Simulation summary

[HSE06 with r²SCAN's spin-orbit shift] 2D heterostructure PtTeSe/HfNCl: calculated Eg(bottom layer) = 3.37 eV, calculated Eg(top layer) = 1.13 eV